{"formula": "Ni2GeSi", "sg": "P21/m", "xc": "LDA", "remark": "doubtful", "density of states within about 0.2 eV of the Fermi level [states/eV per atom]": 0.287}
{"formula": "InP", "case": "(10-10) film, about 10 Å thick, with Sb for the outermost P", "xc": "LDA", "remark": "doubtful", "density of states within about 0.2 eV of the Fermi level [states/eV per atom]": 0.436}
{"formula": "(11-20) ordered NiP0.5As0.5 surface", "sg": "P-6m2", "case": "7.0 Å thin film", "xc": "PBEsol", "density of states within about 0.2 eV of the Fermi level [states/eV per atom]": 0.430}
{"formula": "ReS3TeW", "sg": "P21/m", "case": "ultrathin sheet, 2-layer", "xc": "r2SCAN", "density of states within about 0.2 eV of the Fermi level [states/eV per atom]": 0.417}
{"formula": "S2Se2SnZr", "sg": "Pm", "xc": "LDA", "density of states within about 0.2 eV of the Fermi level [states/eV per atom]": 0.197}
{"formula": "(0001) hcp yttrium surface", "case": "16.7 Å thin film", "xc": "PBE", "density of states within about 0.2 eV of the Fermi level [states/eV per atom]": 2.200}
{"formula": "elemental lead", "case": "slab cut parallel to the (0001) plane, ~15 Å thick, outermost Pb replaced by Cd", "xc": "PBEsol", "density of states within about 0.2 eV of the Fermi level [states/eV per atom]": 0.653}
{"formula": "(100) NiSi2Ti surface", "sg": "Pmn21", "case": "7.6 Å thin film", "xc": "LDA", "density of states within about 0.2 eV of the Fermi level [states/eV per atom]": 0.437}
{"formula": "α-Bi2Pd", "sg": "C2/m", "xc": "PBE", "density of states within about 0.2 eV of the Fermi level [states/eV per atom]": 0.387}
{"formula": "(100) NiPdSi2 surface", "sg": "Pmn21", "case": "5.1 Å thin film", "xc": "AM05", "density of states within about 0.2 eV of the Fermi level [states/eV per atom]": 0.378}
{"formula": "bcc elemental potassium", "xc": "vdW-DF2", "density of states within about 0.2 eV of the Fermi level [states/eV per atom]": 0.686, "mean Fermi velocity [10⁵ m/s]": 8.581}
{"formula": "CuNi3", "sg": "Pm-3m", "case": "(111) surface, 8.1 Å film", "xc": "r2SCAN", "density of states within about 0.2 eV of the Fermi level [states/eV per atom]": 1.016, "spin polarisation near the Fermi level [%]": -75.04, "largest spin moment on one atom [μB]": 0.704}
{"formula": "(11-20) TiP-type hafnium monophosphide surface", "sg": "P63/mmc", "case": "5.4 Å thin film", "xc": "r2SCAN", "density of states within about 0.2 eV of the Fermi level [states/eV per atom]": 0.377}
{"formula": "AgC2ZnZr", "sg": "I-4m2", "xc": "revPBE", "density of states within about 0.2 eV of the Fermi level [states/eV per atom]": 0.435}
{"formula": "HfSe4Ta", "sg": "C2/m", "case": "ultrathin sheet, 1-layer-thick film", "xc": "PBE", "remark": "doubtful", "density of states within about 0.2 eV of the Fermi level [states/eV per atom]": 0.378}
{"formula": "3C-metallic silver", "xc": "PBEsol", "density of states within about 0.2 eV of the Fermi level [states/eV per atom]": 0.276, "mean Fermi velocity [10⁵ m/s]": 13.88}
{"formula": "FeI2", "sg": "P-3m1", "case": "sheet, 2 layers", "xc": "LDA", "remark": "not the ground state", "density of states within about 0.2 eV of the Fermi level [states/eV per atom]": 1.296, "spin polarisation near the Fermi level [%]": -99.26, "largest spin moment on one atom [μB]": 3.450}
{"formula": "Zr2Zn", "sg": "I4/mmm", "xc": "r2SCAN", "density of states within about 0.2 eV of the Fermi level [states/eV per atom]": 0.918, "mean Fermi velocity [10⁵ m/s]": 3.381}
{"formula": "(11-20) AsNbPTa surface", "sg": "P3m1", "case": "6.7 Å thin film", "xc": "PBE", "remark": "doubtful", "density of states within about 0.2 eV of the Fermi level [states/eV per atom]": 0.430}
{"formula": "(11-20) CWZr surface", "sg": "P3m1", "case": "7.9 Å thin film", "xc": "r2SCAN", "density of states within about 0.2 eV of the Fermi level [states/eV per atom]": 0.639}
{"formula": "(001) D1a Ni4W surface", "case": "7.1 Å thin film", "xc": "PBE", "density of states within about 0.2 eV of the Fermi level [states/eV per atom]": 0.964}
{"formula": "(111) L12 Al3Li surface", "case": "11.6 Å thin film", "xc": "PBE+D3", "density of states within about 0.2 eV of the Fermi level [states/eV per atom]": 0.416}
{"formula": "(101) alpha-tungsten silicide surface", "case": "12.0 Å thin film", "xc": "LDA", "density of states within about 0.2 eV of the Fermi level [states/eV per atom]": 0.440}
{"formula": "cobalt monoaluminide", "case": "slab cut parallel to the (110) plane, film thickness ~8 Å", "xc": "PBEsol", "density of states within about 0.2 eV of the Fermi level [states/eV per atom]": 0.740}
{"formula": "(110) B2Co3Fe surface", "sg": "Fmm2", "case": "3.6 Å thin film", "xc": "PBE", "density of states within about 0.2 eV of the Fermi level [states/eV per atom]": 0.768, "spin polarisation near the Fermi level [%]": -53.54, "largest spin moment on one atom [μB]": 2.565}
{"formula": "Pt2Rh", "case": "slab cut parallel to the (0001) plane, ≈14-Å-thick layer, film plane {111} in the underlying cubic frame", "xc": "PBE", "density of states within about 0.2 eV of the Fermi level [states/eV per atom]": 2.049}
{"formula": "Ni3Si", "sg": "Pm-3m", "case": "(111) surface, 8.0 Å film", "xc": "PBE", "density of states within about 0.2 eV of the Fermi level [states/eV per atom]": 1.017}
{"formula": "Nb", "sg": "Im-3m", "case": "(001) surface, 14.7 Å film", "xc": "r2SCAN+SOC", "density of states within about 0.2 eV of the Fermi level [states/eV per atom]": 1.058}
{"formula": "fluorite-type Al2Cu", "xc": "PBEsol+D3", "density of states within about 0.2 eV of the Fermi level [states/eV per atom]": 0.280, "mean Fermi velocity [10⁵ m/s]": 11.46}
{"formula": "(100) HfNZr surface", "sg": "Cmmm", "case": "11.2 Å thin film", "xc": "AM05", "density of states within about 0.2 eV of the Fermi level [states/eV per atom]": 0.713}
{"formula": "C54 TiGe2", "sg": "Fddd", "case": "(001) surface, 6.6 Å film", "xc": "PBEsol", "density of states within about 0.2 eV of the Fermi level [states/eV per atom]": 1.032}
{"formula": "(11-20) AuCuSn2 surface", "sg": "P-6m2", "case": "8.5 Å thin film", "xc": "r2SCAN", "remark": "doubtful", "density of states within about 0.2 eV of the Fermi level [states/eV per atom]": 0.341}